First-principles data

V_O defect in the vicinity of the interface between a-Al2O3 and the (11-20) surface of ZnO, 2.3 Å into the amorphous Al2O3 from interface 2, at a site bonded to 3 Al / HSE06 hybrid DFT (remark: one site in one model; a nearby site is lower; a lower state of another sort isn't counted; not converged with the cell's size; a lower structure may be missing; this method missed its lab check) / transition level above valence band of ZnO (+2/+1): 1.84 eV / transition level below conduction band of ZnO (+2/+1): 0.68 eV / transition level above valence band of amorphous Al2O3 (+2/+1): 2.30 eV / transition level below conduction band of amorphous Al2O3 (+2/+1): 3.14 eV